* neodymium tritelluride (NdTe3) [P2_1/m], (10-3)-oriented surface: r2SCAN+D4 WF 5.47 eV